Calculated properties

- H₂O(ads) on clean Cu(110), adsorbed as the whole molecule, 0.93 per square nanometre: RPBE shortest bond from adsorbate O to surface Cu 2.30 Å